Q: What does PET-OMat-S (machine-learned potential) give for LaCdSi [P6₃/mmc]?
A: The E_form is -0.46 eV per atom.

Q: What does DFT (PBEsol) give for Ta7NbPt4 [I4mm]?
A: The E_form is -0.43 eV per atom.

Q: What does r2SCAN+D4 give for SrB₂SiS₆ [P1] (remark: doubtful: it includes the strain energy of another functional's geometry)?
A: The E_form is -1.07 eV per atom.

Q: What does r2SCAN meta-GGA give for CuNiSn₄ [P4/mmm]?
A: The E_form is -0.01 eV per atom.

Q: What does r2SCAN meta-GGA give for TaW₂MoP₄ [P-6m2]?
A: The E_form is -0.64 eV per atom.

Task: estimate the r2SCAN meta-GGA result for In₆Bi₂SbTe₂Se [Cm].
Answer: E_form -0.25 eV per atom

Q: What does GAM give for Pb₃CdTe₂S₂ [Pmmm]?
A: The E_form is -0.22 eV per atom.

Q: What does r2SCAN+SOC give for Ta₃HfV₂C₆ [P4mm]?
A: The E_form is -0.69 eV per atom.

Task: estimate the MACE-MPA-0 (machine-learned potential) result for MnAg₂AuS₄ [I-42m] (remark: doubtful: it relaxed to a cell whose proportions differ from the given one's by over 8%).
Answer: E_form -0.16 eV per atom

Q: What does WC give for ordered Hg₀.₂₅Zn₀.₇₅Te₀.₂₅S₀.₇₅ [Cm]?
A: The E_form is -0.60 eV per atom.

Task: estimate the r2SCAN meta-GGA result for AgAu₅TaNbS₈ [P-4m2].
Answer: E_form -0.44 eV per atom

Q: What does PET-MAD-S 1.6 (machine-learned potential) give for NaAgSe [P6₃/mmc]?
A: The E_form is -0.71 eV per atom.

Task: estimate the DFT-LDA result for Ga4AlSb2As3 [R3m] (remark: doubtful: it includes the strain energy of another functional's geometry).
Answer: E_form -0.20 eV per atom

Task: estimate the HSE06 hybrid DFT result for Fe2O3 [R-3c].
Answer: E_form -1.28 eV per atom
In the lab, it shows a formation enthalpy of -822.2 kJ/mol (trigonal, 293 K).

Q: What does DFT (PBEsol) give for K₂ZrRuO₆ [Fm-3m]?
A: The E_form is -1.99 eV per atom.

Task: estimate the HSE06 hybrid DFT result for LiZr3 [P63/mmc].
Answer: E_form 0.32 eV per atom

Task: estimate the TPSS result for ordered CuIn₀.₅Ga₀.₅Te₂ [I-4] (remark: doubtful: it includes the strain energy of another functional's geometry).
Answer: E_form -0.20 eV per atom

Q: What does WC give for TaV₂Ga [P4/mmm]?
A: The E_form is -0.17 eV per atom.

Task: estimate the HSE06 hybrid DFT result for Zn₇Al [Fm-3m] (remark: doubtful: it includes the strain energy of another functional's geometry).
Answer: E_form 0.05 eV per atom

Task: estimate the DFT-LDA result for MgHg3ZnTe5 [R3m].
Answer: E_form -0.32 eV per atom

Task: estimate the r2SCAN+SOC result for HfSi7 [Fm-3m].
Answer: E_form 0.36 eV per atom

Q: What does r2SCAN meta-GGA give for MgCd2Zn2O5 [R3m]?
A: The E_form is -1.64 eV per atom.

Q: What does BEEF-vdW give for HfTi₂AlB [P4/mmm]?
A: The E_form is -0.36 eV per atom.

Q: What does r2SCAN+rVV10 give for BaPb5Sr2Ta4O18 [P-6]?
A: The E_form is -2.59 eV per atom.

Task: estimate the DFT-LDA result for TiAg₂In₄ [P4/mmm].
Answer: E_form -0.09 eV per atom

Task: estimate the rev-vdW-DF2 result for SrLi₂GeS₂Se₂ [C2].
Answer: E_form -1.27 eV per atom

Q: What does DFT (PBEsol) give for Sr₂CuO₂F [R-3m]?
A: The E_form is -2.46 eV per atom.

Q: What does MACE-MPA-0 (machine-learned potential) give for V₅RhSi₂ [P-4m2]?
A: The E_form is -0.52 eV per atom.

Task: estimate the DFT (PBEsol) result for ordered Ga₀.₂Al₀.₈P₀.₂As₀.₈ [Imm2].
Answer: E_form -0.43 eV per atom

Task: estimate the PBEsol+D3(BJ) result for In₃Au₄Zn [P4/mmm] (remark: doubtful: it includes the strain energy of another functional's geometry).
Answer: E_form -0.12 eV per atom

Task: estimate the DFT (PBEsol) result for Ti₃NbSi₈ [Cm].
Answer: E_form -0.63 eV per atom

Task: estimate the RPA@r2SCAN result for Ir₃Si [I4/mcm] (remark: doubtful: it includes the strain energy of another functional's geometry).
Answer: E_form -0.36 eV per atom
Measurements on it find a formation enthalpy of -36.7 kcal/mol, or -0.398 eV/atom (298 K).